DFT results

crystal, case, theory, remark, shortest Ge–Ge bond [Å], longest Ge–Ge bond length [Å], r(Ge_surf–Al_ads) [Å]
unpassivated germanium (100) in the p(2×2) tilted-dimer structure, "surface Ge atom (bonded to 3 Ge, and to Al of the adsorbate; 0.2 Å below the adsorbate-free surface's top heavy atom; one of 2 alike) beside reacted AlMe2Cl (split into CH3AlCl (on Ge) and CH3 (on Ge)), at a coverage of 0.78/nm²", r²SCAN+rVV10, other products may be lower, 2.47, 2.51, 2.57